* copper (Cu) in No. 225, Al_Cu + B_i defect complex, 108-site supercell, pair separation 2.15 Å, 4 common host neighbors, B coordinated by 5 Cu: r2SCAN relaxation volume change ΔV_rel on pairing 0.7 Å^3, largest displacement among the host lattice atoms 0.33 angstrom, net Bader charge of aluminum 1.87 e, minimum Al-Cu distance 2.48 angstrom, distance of the aluminum atom from its nominal lattice position 0.14 angstrom, net Bader charge of boron -0.67 e